Computed values

| Formula | Space group | System | Functional | Remark | Result |
|---|---|---|---|---|---|
| Ca2CuSb2O8 | C2/m, monoclinic | - | r2SCAN+U | without scattering by spins | lattice thermal conductivity along the a axis at 300 K from the Boltzmann transport equation with r2SCAN+U 6.40 W m-1 K-1; lattice thermal conductivity along the b axis at 300 K (BTE, r2SCAN+U) 12.72 W m-1 K-1; phonon thermal conductivity in the c direction at 300 K from the BTE with r2SCAN+U force constants 8.12 W m-1 K-1; maximum directional κ_L at 300 K from the r2SCAN+U phonon Boltzmann transport equation 12.72 W m-1 K-1; average lattice thermal conductivity of the isotopically pure crystal at 300 K (BTE, r2SCAN+U) 9.28 W m-1 K-1 |
| NaMn3I8 | R-3m | - | r2SCAN+rVV10 | - | volume per atom 33.8 Å^3/atom |
| BeGeAs2 | I-42d | - | HSE06 with spin-orbit coupling where it matters, at 300 K | - | hole density-of-states effective mass (HSE06) 0.41 m_0 |
| TiTaSi | Fddd, orthorhombic | - | r2SCAN | - | median-to-maximum ratio of the plasma frequencies along the three principal axes 0.84; solar absorptance of a flat surface 45 %; visible light transmission (VLT) at 200 nm film thickness 0.00 %; plasmonic quality factor −ε_1/ε_2 at 555 nm 0.00; reflectivity R(λ = 555 nm) 52 %; ΔR between polarizations at 555 nm 5 points |
| CaTi4O9 | P4/n, tetragonal | - | DD-r2SCANH | - | DD-r²SCANH direct–fundamental gap difference E_g,dir − E_g 0.02 eV |
| Sc3TiN4 | Cmmm, orthorhombic | - | linear response in r2SCAN | - | electron-phonon coupling constant λ 0.312 |
| CaCdSn2As4 | I-4 | - | r2SCAN+rVV10 | - | lattice thermal conductivity κ_a at 300 K from r2SCAN BTE calculations 1.25 W m-1 K-1; b-axis lattice thermal conductivity at 300 K from the Boltzmann transport equation with r2SCAN 1.25 W m-1 K-1; lattice thermal conductivity κ_L in the c direction at 300 K from the phonon BTE with the r2SCAN functional 1.03 W m-1 K-1; Λ at κ_cum/κ_L = 0.5 (r2SCAN phonon BTE, 300 K) 5.6 nm; κ_L (avg., isotopically pure, 300 K, r2SCAN-BTE) 1.18 W m-1 K-1; four-phonon (4ph) share of scattering among the phonons responsible for heat transport at 300 K from the Peierls–Boltzmann equation in r2SCAN 14.3 % |
| Ti3GaN | Cmcm, orthorhombic | temperature: 300 | self-consistent phonons (a learned potential corrected by r2SCAN, on DFT's structure as the potential relaxed it when warm) | - | lowest static phonon frequency in the supercell at 300 K (SCPH, r2SCAN-corrected potential) 75 cm-1; lowest cell-doubling ω_static (SCPH, 300 K, r2SCAN-corrected MLP) 85 cm-1; lowest static optical phonon frequency at Γ (SCPH, r²SCAN-corrected potential, 300 K) 138 cm-1; anharmonicity measure σ including zero-point motion at 300 K from SCPH with an r2SCAN-corrected potential 0.16; SCPH atomic volume at 300 K using an r2SCAN-corrected potential 13.66 Å^3/atom; SCPH lattice vibrational free energy at 300 K (r2SCAN-corrected machine-learned force field) 25.0 meV/atom |
| ordered LiIn0.5Al0.5Se2 | I-4, tetragonal | - | r2SCAN+rVV10 | - | lattice thermal conductivity κ_a at 300 K from r2SCAN BTE calculations 6.03 W m-1 K-1; b-axis lattice thermal conductivity at 300 K from the Boltzmann transport equation with r2SCAN 6.03 W m-1 K-1; lattice thermal conductivity κ_L in the c direction at 300 K from the phonon BTE with the r2SCAN functional 8.33 W m-1 K-1; Λ at κ_cum/κ_L = 0.5 (r2SCAN phonon BTE, 300 K) 104.3 nm; κ_L (avg., isotopically pure, 300 K, r2SCAN-BTE) 6.99 W m-1 K-1; four-phonon (4ph) share of scattering among the phonons responsible for heat transport at 300 K from the Peierls–Boltzmann equation in r2SCAN 13.0 % |
| ZrTiN | Pmmn, orthorhombic | - | r2SCAN | - | volume per atom 14.4 Å^3/atom |
| Sc2SiTe | I41/amd, tetragonal | (101) surface | r2SCAN | - | surface energy 0.69 J/m2 |
| InTi4N3 | P63/mmc, hexagonal | - | r2SCAN | - | mass density 6.12 g/cm3; ΔE vs. competing phases -14 meV/atom; cohesive energy E_c 6.03 eV/atom; DOS at E_F 0.23 per eV per atom |
| ZrAsSe | P4/nmm, tetragonal | - | r2SCAN | - | mass density 6.83 g/cm3; ΔE vs. competing phases 90 meV/atom; DOS at E_F 0.36 per eV per atom |
| AgGa2AsSe2 | I-4m2, tetragonal | - | r2SCAN+rVV10 | - | lattice thermal conductivity κ_a at 300 K from r2SCAN BTE calculations 2.24 W m-1 K-1; b-axis lattice thermal conductivity at 300 K from the Boltzmann transport equation with r2SCAN 2.24 W m-1 K-1; lattice thermal conductivity κ_L in the c direction at 300 K from the phonon BTE with the r2SCAN functional 0.71 W m-1 K-1; Λ at κ_cum/κ_L = 0.5 (r2SCAN phonon BTE, 300 K) 9.9 nm; κ_L (avg., isotopically pure, 300 K, r2SCAN-BTE) 1.75 W m-1 K-1; four-phonon (4ph) share of scattering among the phonons responsible for heat transport at 300 K from the Peierls–Boltzmann equation in r2SCAN 26.4 % |
| Ba2ScO4 | I4/mmm, tetragonal | - | r2SCAN | - | bulk modulus 96 GPa |
| wurtzite-derived MgGeN2 | - | - | r2SCAN | - | shear modulus G 92 GPa; Young modulus 232 GPa |
| AgMg2InTe4 | I-42m | - | DD-RSH-CAM with spin-orbit coupling | - | offset of the lowest direct gap above the band gap calculated with DD-RSH-CAM 0.00 eV |
| KNbCl6 | C2/c, monoclinic | - | HSE06 | - | computed energy gap 3.23 eV |
| ordered Mg0.8Zn0.2Se | Cmc21, orthorhombic | temperature: 300, mass of: Zn, mass: 138.0 | Boltzmann equation in r2SCAN, with Zn's mass set to 138 | - | κ_l,avg (300 K, BTE, r2SCAN, mass of one element modified) 7.29 W m-1 K-1; maximum directional κ_L at 300 K from the r2SCAN phonon Boltzmann transport equation with one element's mass modified 9.37 W m-1 K-1; lattice thermal conductivity along the least conductive direction at 300 K (BTE, r2SCAN, one element's atomic mass modified) 5.80 W m-1 K-1; lattice thermal conductivity anisotropy κ_max/κ_min at 300 K with one element's mass changed (BTE, r2SCAN) 1.61; r2SCAN BTE isotope-pure κ_ph at T = 300 K, averaged over directions, with one element assigned a different mass 7.65 W m-1 K-1; average phonon linewidth-to-frequency ratio at 300 K from the r2SCAN Boltzmann transport equation with the mass of one element modified 0.87 % |
| NdAgHg | P-6m2 | - | r2SCAN+rVV10 | - | mass density 10.64 g/cm3; ΔE vs. competing phases -6 meV/atom; DOS at E_F 0.44 per eV per atom |
| ordered Hf0.5Zr0.5Tc | Fm-3m, cubic | - | Eliashberg theory (on r2SCAN's linear response, with PBEsol's spin-orbit correction) | - | λ_ep⟨(ħω)²⟩ in r²SCAN, including any correction for spin–orbit coupling 144 meV²; r2SCAN logarithmically averaged phonon energy ħω_log, with the spin-orbit coupling correction if any 17.6 meV |
| Na2ZnGeO4 | Pc | - | AMSET (on r2SCAN's bands) | - | electron drift mobility in the photodiode 60.4 cm²/Vs; photodiode hole mobility μ_h 0.9 cm²/Vs |
| rhombohedral perovskite LaAlO3 | - | - | BSE on r2SCAN | - | X-ray linear dichroism (XLD) at the oxygen K edge 0.08 Mb; BSE core-exciton binding energy of the first O K-edge peak 0.1 eV |
| Hg8In | C2/m, monoclinic | (130) surface | r2SCAN+rVV10 | - | surface energy 0.44 J/m2 |